Simulation summary

elementary step WBr5* + SiCl3* → WBr4* + SiBrCl3* on Si-terminated tetragonal WSi2(112)
functional: rev-vdW-DF2
remark: this method missed its lab check; further bonds break past the saddle
reaction barrier referenced to the separately adsorbed reactants: 1.20 eV

reaction CH3C(CH2)CH2* + O* → tmm* + OH* on Mo(111), tmm: trimethylenemethane
functional: optB88-vdW//rev-vdW-DF2
remark: the same calculation in rev-vdW-DF2 missed its lab check
reaction barrier referenced to the separately adsorbed reactants: 0.86 eV

the reaction Ir(C2H4)2(Cp)* + O* → Ir(C2H4)2* + cyclo[CH(O)CHCHCHCH]* on Ir(211)
functional: rev-vdW-DF2
remark: this method missed its lab check; only an estimate, as no saddle converged
reaction barrier referenced to the separately adsorbed reactants: 1.19 eV

reaction between adsorbed cyclo[C(C(CH$_{3}$)$_{2}$)CH(O)CHC(CH$_{2}$)CHCH] and adsorbed O that yields adsorbed cyclo[C(C(CH$_{2}$)(CH$_{3}$))CH(O)CHC(CH$_{2}$)CHCH] and OH on Ru(0001)
functional: r2SCAN+rVV10//rev-vdW-DF2
remark: the same calculation in rev-vdW-DF2 missed its lab check
reaction barrier referenced to the separately adsorbed reactants: 1.08 eV

reaction MoI4* + SiH3* → MoI3* + SiH3I* on Si-terminated hexagonal MoSi2(10-11)
functional: r2SCAN+rVV10//rev-vdW-DF2
remark: the same calculation in rev-vdW-DF2 missed its lab check; the surface itself rearranges; close to its periodic image, so may depend on the cell's size; only an estimate, as no saddle converged; further bonds break past the saddle
reaction barrier referenced to the separately adsorbed reactants: 1.54 eV

elementary step RhCl3* + Zn* → RhCl2* + ZnCl* on Rh(111)
functional: r2SCAN+rVV10//rev-vdW-DF2
remark: the same calculation in rev-vdW-DF2 missed its lab check; the slab's lower magnetic state isn't used
reaction barrier referenced to the separately adsorbed reactants: 0.05 eV

the reaction hfac* + O* → CF3C(O)CC(CF3)O* + OH* on Cu(111), hfac: hexafluoroacetylacetonate
functional: optB88-vdW//rev-vdW-DF2
remark: the same calculation in rev-vdW-DF2 missed its lab check
reaction barrier referenced to the separately adsorbed reactants: 0.77 eV

step in which adsorbed CH$_{2}$CHCO and adsorbed O react to give adsorbed CHCHCO and adsorbed OH on Co(0001)
functional: r2SCAN+rVV10//rev-vdW-DF2
remark: the same calculation in rev-vdW-DF2 missed its lab check
reaction barrier referenced to the separately adsorbed reactants: 1.02 eV

Si$_{2}$H$_{6}$* + Br* → SiH$_{3}$SiH$_{2}$* + HBr* on Si-terminated TaSi$_{2}$(10$\bar{1}$2)
functional: r2SCAN+rVV10//rev-vdW-DF2
remark: the same calculation in rev-vdW-DF2 missed its lab check; an adsorbate has partly split
reaction barrier referenced to the separately adsorbed reactants: 1.65 eV

step in which adsorbed C$_{2}$H$_{2}$ and adsorbed O react to give adsorbed CHC and adsorbed OH on W(110)
functional: r2SCAN+rVV10//rev-vdW-DF2
remark: the same calculation in rev-vdW-DF2 missed its lab check
reaction barrier referenced to the separately adsorbed reactants: 2.02 eV

surface step NiCl* + H* → Ni* + HCl* on a Ni(111) surface
functional: rev-vdW-DF2
remark: this method missed its lab check; probably too high; only an estimate, as no saddle converged; the top lies below the separated reactants or products
reaction barrier referenced to the separately adsorbed reactants: 1.65 eV

the reaction TiBr4* + SiH3* → TiBr3* + SiH3Br* on Si-terminated C49-TiSi2(021) (axes a < c < b)
functional: rev-vdW-DF2
remark: this method missed its lab check; the barrier may be too low, as DFT didn't follow the whole path; a lower minimum lies just before the saddle; DFT didn't follow the whole path
reaction barrier referenced to the separately adsorbed reactants: 0.71 eV